When anti-K2NiF4-type K₄OBr₂ is calculated with r2SCAN+rVV10, the formation energy is -1.66 eV per atom.
We ran r²SCAN on BaCu8Si4 [I4/mcm] and found that its formation energy is -0.23 eV per atom.
We ran r2SCAN+rVV10 on HfMgSc₂ [No. 123] and found that its formation energy is -0.01 eV per atom.
We ran r2SCAN+rVV10 on BiNaO₂ [No. 15] and found that its formation energy is -1.53 eV per atom.
When CaZn4Te5 [P3m1] is calculated with r2SCAN+rVV10, the formation energy is -0.69 eV per atom.
We ran r²SCAN on ErGaO3 [P63cm] and found that its formation energy is -3.05 eV per atom.
When WSe₂ [No. 194] is calculated with HSE06+D3, the formation energy is -0.64 eV per atom. As measured, it has a formation enthalpy of -190.2 kJ/mol (298.15 K, third-law evaluation of vapour pressures at 1173-1423 K, uncertainty 10 kJ/mol, Knudsen effusion).
We ran r²SCAN on Cr₄InSe₈ [No. 216] and found that its formation energy is -0.78 eV per atom.
We ran HSEsol on Cd16Zn7SnSe16S8 [Pm] and found that its formation energy is -0.75 eV per atom.
When ordered SiTe₀.₂₅S₀.₇₅ [No. 2] is calculated with r2SCAN+D4, the formation energy is -0.02 eV per atom.
When Tl₂O [No. 166] is calculated with optB86b-vdW, the formation energy is -0.64 eV per atom. In the lab, Tl2O (R-3m) shows a formation enthalpy of -44 kcal/mol, or -0.636 eV/atom (298 K).
When ordered EuMg₀.₅Zn₀.₅ [No. 123] is calculated with r2SCAN+rVV10, the formation energy is -0.20 eV per atom.